Calculated properties

Task: estimate the r2SCAN result for Cu substituting for Co at the coincidence interface of Si-terminated CoSi2(111) with bcc Ta(110) (most open Co site substituted, 1 solute/1.22 nm², supercell of 5:8 surface cells, relative rotation 24.7°, strain in Ta 0.5% and -1.5%) (remark: not checked against measurements; an idealized interface, with no sites tried inside the Ta).
Answer: segregation energy from substitutional solution in the CoSi2 bulk (negative when the solute is bound) 0.05 eV